Simulation summary

With DFT-r2SCAN, we obtain for an In atom (neighbours O at 2.14, 2.17, 2.25, 2.25 and 2.28 Å; H at 1.84 Å; nearest metal Ga at 3.02 Å; 1.84 Å from the defect) at an O vacancy holding two H (charge +2; as one H on metal and a hydroxyl; the missing O was bonded to 4 In; nearest metals In at 2.1 Å, In at 2.5 Å, In at 2.6 Å, In at 3.1 Å and In at 3.7 Å) in In-Ga-Zn oxide (amorphous, 3:1:1 metal atomic ratio) (remark: such values missed their lab check, which had only other elements; a learned potential made the glass) a ¹¹⁵In NQCC (C_Q) of -189 MHz and an asymmetry parameter of the nuclear quadrupole interaction of 0.37.
With HSE06 on r2SCAN geometries, we obtain for an In atom (bonded to 5 O; 1.98 Å from the defect) at an O vacancy holding one H (charge +1; as H on metal; the missing O was bonded to 3 In; nearest metals In at 1.9 Å, In at 2.0 Å, In at 2.1 Å, Zn at 3.5 Å and In at 3.5 Å) in amorphous In-Zn mixed oxide with a molar In-to-Zn ratio of 5:1 (remark: such values missed their lab check, which had only other elements; a learned potential made the glass; the sign means little, as η is near 1) a ¹¹⁵In NQCC (C_Q) of -340 MHz.
With HSE06 on r2SCAN geometries, we obtain for an In atom (with a share of the trapped electrons; neighbours O at 2.14, 2.15, 2.18 and 2.32 Å; nearest metal Ga at 2.68 Å; 4.67 Å from the defect) at an O vacancy holding one H (charge -1; as H on metal; the missing O was bonded to 3 Ga; nearest metals Ga at 2.0 Å, Ga at 2.0 Å, Ga at 2.6 Å, In at 3.2 Å and Ga at 3.3 Å) in amorphous In-Ga mixed oxide with a molar In-to-Ga ratio of 1:2 (remark: such values missed their lab check, which had only other elements; a learned potential made the glass; metals trap two of the electrons, and in HSE06 such forms are almost never as stable as charge +1) a ¹¹⁵In NQCC (C_Q) of 409 MHz and an asymmetry parameter of the nuclear quadrupole interaction of 0.49.
With LAK on r2SCAN geometries, we obtain for an In atom (bonded to 6 O at 2.12 to 2.59 Å) in amorphous In-Zn oxide (In:Zn = 1:2) (defect-free, quenched sample 4) (remark: such values missed their lab check, which had only other elements; a learned potential made the glass; the sign means little, as η is near 1) a ¹¹⁵In NQCC (C_Q) of -181 MHz.
Calculations on an In atom (bonded to 5 O and 1 H; to 6 O without the defect; 2.06 Å from the defect) at an O vacancy holding one H (charge +1; as H on metal; the missing O was bonded to 2 In and 1 Ga; nearest metals Ga at 1.9 Å, In at 2.1 Å, In at 2.2 Å, In at 3.4 Å and In at 3.6 Å) in amorphous In-Ga mixed oxide with a molar In-to-Ga ratio of 2:1 with HSE06 on r2SCAN geometries (remark: such values missed their lab check, which had only other elements; a learned potential made the glass) yield a ¹¹⁵In NQCC (C_Q) of -225 MHz.
With LAK on r2SCAN geometries, we obtain for an In atom (bonded to 5 O; 2.66 Å from the defect) at interstitial H (charge +1; as a hydroxyl; nearest metals In at 2.5 Å, In at 2.6 Å, In at 2.7 Å, In at 2.8 Å and In at 2.9 Å) in amorphous In2O3 (remark: such values missed their lab check, which had only other elements; a learned potential made the glass; the sign means little, as η is near 1) a ¹¹⁵In NQCC (C_Q) of -182 MHz.
With DFT-r2SCAN, we obtain for an In atom (bonded to 6 O; 2.74 Å from the defect) at an O vacancy holding two H (charge +2; as one H on metal and a hydroxyl; the missing O was bonded to 2 In and 2 Zn; nearest metals Zn at 2.2 Å, In at 2.2 Å, Zn at 2.3 Å, In at 2.6 Å and In at 2.9 Å) in amorphous In-Zn mixed oxide with a molar In-to-Zn ratio of 2:1 (remark: such values missed their lab check, which had only other elements; a learned potential made the glass; includes a lasting rearrangement of the glass; the sign means little, as η is near 1) a ¹¹⁵In NQCC (C_Q) of -203 MHz and an asymmetry parameter of the nuclear quadrupole interaction of 0.94.
Calculations on an In atom (bonded to 5 O; 3.22 Å from the defect) at an O vacancy (charge +2; the missing O was bonded to 4 In; nearest metals In at 2.3 Å, In at 2.5 Å, In at 2.6 Å, In at 2.9 Å and In at 3.2 Å) in In-Ga-Zn oxide (amorphous, 3:2:1 metal atomic ratio) with DFT-r2SCAN (remark: such values missed their lab check, which had only other elements; a learned potential made the glass) yield a ¹¹⁵In NQCC (C_Q) of 115 MHz and an asymmetry parameter of the nuclear quadrupole interaction of 0.74.
With r2SCAN with semicore states, we obtain for an In atom (bonded to 5 O at 2.05 to 2.28 Å) in In-Ga-Zn oxide (amorphous, 10:1:1 metal atomic ratio) (defect-free quenched configuration #5) (remark: such values missed their lab check, which had only other elements; a learned potential made the glass) a ¹¹⁵In NQCC (C_Q) of 176 MHz.
With HSE06 on r2SCAN geometries, we obtain for an In atom (bonded to 5 O and 1 H; to 6 O without the defect; 2.14 Å from the defect) at an O vacancy holding one H (charge -1; as H on metal; the missing O was bonded to 3 In and 1 Ga; nearest metals Ga at 1.5 Å, In at 2.4 Å, In at 2.4 Å, In at 2.5 Å and Ga at 3.6 Å) in amorphous In-Ga oxide (In:Ga = 1:1) (remark: such values missed their lab check, which had only other elements; a learned potential made the glass; it may ionize in a larger cell; metals trap two of the electrons, and in HSE06 such forms are almost never as stable as charge +1) a ¹¹⁵In NQCC (C_Q) of -489 MHz.
With LAK on r2SCAN geometries, we obtain for an In atom (bonded to 5 O at 2.07 to 2.44 Å) in In-Ga-Zn oxide (amorphous, 4:1:1 metal atomic ratio) (defect-free quenched configuration #6) (remark: such values missed their lab check, which had only other elements; a learned potential made the glass) a ¹¹⁵In NQCC (C_Q) of 176 MHz.
With r2SCAN with semicore states, we obtain for an In atom (bonded to 5 O at 2.12 to 2.20 Å) in amorphous In-Ga mixed oxide with a molar In-to-Ga ratio of 3:1 (defect-free quenched configuration #5) (remark: such values missed their lab check, which had only other elements; a learned potential made the glass) a ¹¹⁵In NQCC (C_Q) of 285 MHz.